K₅Au₃Hf₄O₁₂ (C2/m); the study of doping limits (r2SCAN, against HSE06's band edges); n-type doping limit (E_CBM − E_F) 3.30 eV
Ag2ZnGeTe4 (I-4); the study of doping limits (r2SCAN, against HSE06's band edges); n-type doping limit (E_CBM − E_F) 0.21 eV; lowest Fermi level attainable by p-type doping, referenced to the VBM -0.13 eV
CuInMo₂O₈ (P-1); the study of doping limits (r2SCAN, against HSE06's band edges); n-type doping limit (E_CBM − E_F) 1.38 eV
Zn₂InAl₃Se₈ (P-4); the study of doping limits (r2SCAN+rVV10, against HSE06's band edges); n-type doping limit (E_CBM − E_F) 0.70 eV; lowest Fermi level attainable by p-type doping, referenced to the VBM 0.86 eV; lower of the n-type and p-type doping limits 0.70 eV
GeSi (P21); the study of doping limits (r2SCAN, against HSE06's band edges); n-type doping limit (E_CBM − E_F) -0.72 eV; lowest Fermi level attainable by p-type doping, referenced to the VBM -1.54 eV
Sc₂Te₃ (Fddd); the study of doping limits (r2SCAN+rVV10, against HSE06's band edges); n-type doping limit (E_CBM − E_F) -0.63 eV; lowest Fermi level attainable by p-type doping, referenced to the VBM -0.33 eV
BeGeSb₂ (I-42d); the study of doping limits (r2SCAN+rVV10, against HSE06's band edges); n-type doping limit (E_CBM − E_F) 0.01 eV; lowest Fermi level attainable by p-type doping, referenced to the VBM -0.41 eV; lower of the n-type and p-type doping limits -0.41 eV
pyrite-type MgSe₂ (Pa-3); the study of doping limits (r2SCAN, against HSE06's band edges); n-type doping limit (E_CBM − E_F) 0.82 eV; lowest Fermi level attainable by p-type doping, referenced to the VBM -0.10 eV; larger of the n-type and p-type doping limits 0.82 eV
Y₂(CN₂)₃ (R-3c); the study of doping limits (r2SCAN, against HSE06's band edges); n-type doping limit (E_CBM − E_F) 0.57 eV; lowest Fermi level attainable by p-type doping, referenced to the VBM 2.09 eV; larger of the n-type and p-type doping limits 2.09 eV
Zn₃PdO₄ (P4₂/mmc); the study of doping limits (r2SCAN, against HSE06's band edges); n-type doping limit (E_CBM − E_F) -0.23 eV
ordered Sn₀.₁Ge₀.₉ (I-4m2); the study of doping limits (r2SCAN+rVV10, against HSE06's band edges); n-type doping limit (E_CBM − E_F) -0.46 eV; lowest Fermi level attainable by p-type doping, referenced to the VBM -1.45 eV
Cu2HgGeTe2Se2 (C2); the study of doping limits (r2SCAN+rVV10, against HSE06's band edges); n-type doping limit (E_CBM − E_F) 0.02 eV; lowest Fermi level attainable by p-type doping, referenced to the VBM -0.13 eV
CsBaTa2O6F (P4/mmm); the study of doping limits (r2SCAN, against HSE06's band edges); n-type doping limit (E_CBM − E_F) -0.24 eV
ordered Hg₀.₇₅Zn₀.₂₅Se (I-42m); the study of doping limits (r2SCAN+rVV10, against HSE06's band edges); n-type doping limit (E_CBM − E_F) -0.74 eV; lowest Fermi level attainable by p-type doping, referenced to the VBM -0.13 eV; lower of the n-type and p-type doping limits -0.74 eV
LiTa₃O₈ (P2₁/c); the study of doping limits (r2SCAN, against HSE06's band edges); n-type doping limit (E_CBM − E_F) 0.21 eV; lowest Fermi level attainable by p-type doping, referenced to the VBM 2.23 eV
SrHf₁₅O₃₁ (P1); the study of doping limits (r2SCAN, against HSE06's band edges); n-type doping limit (E_CBM − E_F) 0.80 eV; lowest Fermi level attainable by p-type doping, referenced to the VBM 2.55 eV